Computed values

According to r²SCAN, tantalum niobium arsenide (TaNbAs4) [Cm] (uniaxial [001] strain of -1.5%) (remark: without LO-TO splitting) has a highest optical phonon frequency at Γ of 292 1/cm.
At the TASK level, rubidium potassium iodide (Rb3KI4) [Cmmm] shows an electron effective mass of 0.39 m_0.
At the HSE level, the Pt-Cu-Al compound PtCuAl2 [I-4m2] shows a theoretical band-gap energy of 0.00 eV.
At the rMS-RPBEl level, PbGe3 [R3m] shows an electronic DOS in a window of about ±0.2 eV centered on the Fermi energy of 0.121 states/eV per atom.
According to GGA-PBEsol, LiCaBr3 [R3c] has an E_form of -1.97 eV/atom.
At the HSE level, zinc silver vanadium oxide (ZnAgVO4) [I-4] shows an electron effective mass of 1.08 m_0.
According to r²SCAN, coesite (silica) (+1% (010) biaxial strain, out-of-plane dimension fixed) has a static dielectric constant κ of 5.0. When unstrained SiO2 (amorphous, silica glass) is measured, the static permittivity is 3.8 (298 K).
At the r2SCAN+D3(BJ) level, 1T-tantalum diselenide (+1.6% strain along [11-20], no Poisson relaxation) shows an electronic DOS in a window of about ±0.2 eV centered on the Fermi energy of 0.543 states/eV per atom, an average vF of 5.037 10⁵ m/s, a total energy per atom referenced to zero strain of 2.606 meV atom⁻¹ and a longitudinal stress in uniaxial tension (+) or compression (−) of 2.182 GPa.